Simulation summary

When orthorhombic Zn₂Cd₂SSe₂Te in Amm2 is calculated with BEEF-vdW, the electron effective mass m* is 0.07 m0.
When CsBeCl3 in Cmc21 is calculated with DFT (PBEsol), the electron effective mass m* is 0.43 m0.
When triclinic TiSe₂Cl₂ in P1̄ is calculated with optB88-vdW (remark: doubtful), the electron effective mass m* is 2.48 m0.
When monoclinic SrCd₅O₆ in C2/m is calculated with r2SCAN+rVV10, the electron effective mass m* is 0.21 m0.
We ran DFT (r2SCAN) on orthorhombic Ag₂SnS₂Te in Cmc2₁ and found that its electron effective mass m* is 0.09 m0.
When monoclinic Ba₂YTaO₆ in C2/m is calculated with DFT (PBEsol) (remark: doubtful), the electron effective mass m* is 0.65 m0.
We ran SCAN+rVV10 on monoclinic Cs₂SiGeH₆ in Pm and found that its electron effective mass m* is 0.71 m0.
When orthorhombic Al₂TaNbO₈ in Immm is calculated with DFT (r2SCAN), the electron effective mass m* is 0.94 m0.
We ran HISS on Na2HgSiSe4 in I-42m and found that its electron effective mass m* is 0.20 m0.
We ran DFT (PBEsol) on BaInAlTe4 in P4/nbm and found that its electron effective mass m* is 0.22 m0.
We ran DFT (r2SCAN) on rhombohedral Pb₇Se₆Te in R3m and found that its electron effective mass m* is 0.44 m0.
When rhombohedral AlB₄N₅ in R3m is calculated with DFT (PBEsol), the electron effective mass m* is 0.50 m0.
We ran r2SCAN+SOC on Cs2HfBrI5 in I4mm (remark: doubtful) and found that its electron effective mass m* is 1.32 m0.
When triclinic Na₂Sb₂STe₂Se in P1 is calculated with DFT (PBEsol) (remark: doubtful: the gap is so narrow that the bands may be inverted), the electron effective mass m* is 0.12 m0.
We ran SCAN on AgCuAlGaTe4 in I-4 (remark: doubtful) and found that its electron effective mass m* is 0.06 m0.
We ran DFT (r2SCAN) on BiGa2Al3As6 in P3m1 (remark: doubtful: the gap is so narrow that the bands may be inverted) and found that its electron effective mass m* is 0.73 m0.
We ran HSE06+D3(BJ) on CGa4Cl6O in R3m and found that its electron effective mass m* is 0.99 m0.
When rhombohedral ordered Cs₁.₅Li₁.₅Bi in R3̄m is calculated with DFT (r2SCAN), the electron effective mass m* is 0.18 m0.
We ran DFT (r2SCAN) on Al4HfTiO10 in Amm2 (remark: doubtful) and found that its electron effective mass m* is 3.98 m0.
When Hf3Se2S3Te in P1 is calculated with r2SCAN+D3(BJ) (remark: doubtful), the electron effective mass m* is 0.53 m0.
When rhombohedral ScAl₂CNO in R3̄m is calculated with hybrid DFT (HSE06), the electron effective mass m* is 0.45 m0.
We ran DFT (PBEsol) on hexagonal RbScTe₂ in P6₃/mmc and found that its electron effective mass m* is 0.59 m0.
We ran DFT (PBEsol) on cubic Ba₂AuP in Fm3̄m and found that its electron effective mass m* is 0.13 m0.
When tetragonal BeLi₂Br₄ in I4̄2m is calculated with DFT (PBEsol), the electron effective mass m* is 0.37 m0.
When rhombohedral Bi₂Sb₂STe₅ in R3m is calculated with r2SCAN+rVV10, the electron effective mass m* is 0.24 m0.
We ran r2SCAN+D3(BJ)-ATM on rhombohedral Mg₃Al₂O₆ in R3m and found that its electron effective mass m* is 0.37 m0.
We ran DFT (r2SCAN) on rhombohedral ordered W₀.₅Mo₀.₅O₂ in R3m and found that its electron effective mass m* is 0.63 m0.
When tetragonal MgInBr₂Cl in P4/mmm is calculated with DFT (r2SCAN), the electron effective mass m* is 0.33 m0.
When orthorhombic I₃F in Cmc2₁ is calculated with PBEsol+D3, the electron effective mass m* is 0.29 m0.
We ran rVV10 on monoclinic Mg₃NCl₂I in Pm and found that its electron effective mass m* is 0.29 m0.
When LaNiSb in F-43m is calculated with DFT (PBEsol), the electron effective mass m* is 0.53 m0.
When trigonal Ba₂Cd₂O₂SeTe in P3m1 is calculated with SOGGA, the electron effective mass m* is 0.19 m0.